DFT results

At the PBEsol level, RhCo3 [Pm-3m, No. 221] shows a unit-cell edge length a of 3.568 Å, a mass density of 10.23 g/cm^3, a mean nearest-neighbour distance of 2.523 Å and a shortest interatomic contact of 2.523 Å.
According to HSE06, the v_Zr[0] defect (8-fold site) in Zr3SiO8 [I-42m, No. 121] (24-atom cell) has a calculated largest E_g near the Fermi energy of 3.871 eV, a calculated highest occupied to lowest unoccupied eigenvalue gap of 0.000 eV, a total magnetic moment per cell of 2 μ_B and a maximum local spin moment of 0.418 μ_B.
At the GAM level, the Cd_Mo defect in molybdenum mononitride (MoN) [P3m1, No. 156] (1 in 18) shows a density of electronic states g(E) within roughly 0.4 eV on either side of the Fermi level of 0.544 states/eV per atom.
According to r2SCAN, the v_Sr[0] defect in SrNi3Si2 [P6_3/mmc, No. 194] (36-atom cell) has an average nearest-neighbor outward relaxation at the defect site of -0.005 Å and a largest displacement of a host atom of 0.083 Å.
According to TM, LaRu4Cu3O12 [Im-3] has a density of electronic states g(E) within roughly 0.4 eV on either side of the Fermi level of 0.769 states/eV per atom.
At the r2SCAN+rVV10 level, Mg substituting for Na (site 1 of 2) in Na2InRhO4 [P2/m] (1 in 8) shows a total magnetic moment per cell of 1 μ_B and a maximum local spin moment of 0.718 μ_B.
At the HSE06 level, K2SbBr5 [C2] shows a calculated lowest direct bandgap of 2.221 eV and a directional harmonic mean hole mass ⟨1/m_h*⟩⁻¹ of 0.886 m₀.
At the r2SCAN+SOC level, the (1 1 0) surface of HfTi2V2N5 [I4/mmm, No. 139] (6.3 Å film) (remark: doubtful: it includes the strain energy of another functional's geometry) shows a surface energy γ of 1.38 J/m2.
According to AM05, the (1 1 0) surface of CuBiSF2 [Cmcm, No. 63] (3.7 Å film) has an E_vac − E_VBM of 5.56 eV.
At the PET-OMAD-S (machine-learned potential) level, Sr2CuSi [R3m] (remark: without LO-TO splitting) shows a highest Γ-point phonon frequency of 270 cm-1.
According to LDA, the (11-20) surface of WMo2Ru3 [P-6m2, No. 187] (4.1 Å film) (remark: doubtful: it includes the strain energy of another functional's geometry) has a surface energy γ of 3.37 J/m2.
According to PBEsol, the (010) surface of Ag2HgGeS3Te [Cm] (4.0 Å film) has a surface energy γ of 0.39 J/m2.
At the PBEsol level, a (11-20)-cut slab of Ti6GaN (about 12 Å thick (on the ordered crystal's own axes), with Hf for the outermost Ti) shows a mean nearest-neighbour distance of 2.133 Å, a thickness between the outermost atoms of 10.79 Å and a nearest-neighbor distance between a substituted site and the rest of the film of 2.067 Å.
According to MACE-MPA-0 (machine-learned potential), the (1 0 0) surface of Ga5P3As2 [Imm2, No. 44] (7.8 Å film) has a surface energy γ of 0.65 J/m2.
According to PBEsol, the (10-10) surface of MnHfF6 [R-3, No. 148] (6.7 Å film) has a maximum local spin moment of 4.380 μ_B.
According to r2SCAN, the v_Ga[0] defect (site 2 of 3) in Ga5AlN6 [Pmm2, No. 25] (48-atom cell) has a total magnetic moment per cell of 3 μ_B and a maximum local spin moment of 0.581 μ_B.
At the r2SCAN+SOC level, the v_In[0] defect in MgInAl [P4/nmm, No. 129] (54-atom cell) (remark: doubtful) shows a density of electronic states g(E) within roughly 0.4 eV on either side of the Fermi level of 0.440 states/eV per atom.
At the PBEsol level, the (1 1 0) surface of HfNi8 [I4/mmm, No. 139] (10.7 Å film) shows a WF of 4.89 eV.
According to r2SCAN, YZr5Ti6Ir6 [P-1] (close pair) has a d_min(Y–Y) of 3.188 Å.
At the vdW-DF3-opt1 level, a neutral Y-on-Ir antisite in SrYIr4 [F-43m] (24-atom cell, from the pure elements) shows an E_f of 1.15 eV.
According to r2SCAN, the (1 0 1) surface of Zr4Mn [I4/m, No. 87] (8.9 Å film) has a WF of 3.09 eV.
According to r2SCAN, LaNi4Ge2 [I4/mcm, No. 140] has a density of electronic states g(E) within roughly 0.4 eV on either side of the Fermi level of 0.674 states/eV per atom.
At the HSE06 level, Ga substituting for Ge (5-fold site) in CaGe2O5 [Pbam] (1 in 8) shows a total magnetic moment per cell of 1 μ_B and a maximum local spin moment of 0.460 μ_B.
According to r2SCAN, the Ge_N defect (6-fold site) in BaHfN2 [P4/nmm, No. 129] (1 in 16) has a total magnetic moment per cell of 1 μ_B and a maximum local spin moment of 0.318 μ_B.
According to evGW0@r2SCAN, a neutral V vacancy in Sr3VN3 [Cmcm] (28-atom cell) (remark: doubtful) has a calculated largest E_g near the Fermi energy of 0.732 eV and a calculated highest occupied to lowest unoccupied eigenvalue gap of 0.732 eV.
According to LDA, Sc6AsS5 [C2/m] (remark: doubtful: it includes the strain energy of another functional's geometry) has a heat of formation of -2.01 eV/atom.
According to r2SCAN+rVV10, CdPb3S4 [Pm-3m] has a heat of formation of -0.68 eV/atom.
At the BEEF-vdW level, the Bi_Sb defect (next to 2 Y and 4 Zr) in Y2ZrSb3 [I4/mmm, No. 139] (1 in 15) shows a density of electronic states g(E) within roughly 0.4 eV on either side of the Fermi level of 0.408 states/eV per atom.
At the r2SCAN level, the (11-20) surface of FrZnBi [P-6m2, No. 187] (4.7 Å film) shows a surface energy γ of 0.24 J/m2.
At the r2SCAN+SOC level, the In_Cu defect (site 1 of 2) in kesterite-type Cu2ZnGeTe4 (1 in 10) (remark: doubtful: it includes the strain energy of another functional's geometry) shows a substitution energy E_sub of 0.55 eV.
At the LDA level, NiAuAgIn2 [P3m1, No. 156] shows a density of electronic states g(E) within roughly 0.4 eV on either side of the Fermi level of 0.496 states/eV per atom.
According to HSE06, strontium selenate (SrSeO4) [P2_1/c, No. 14] has a calculated largest E_g near the Fermi energy of 6.065 eV and a calculated highest occupied to lowest unoccupied eigenvalue gap of 6.065 eV.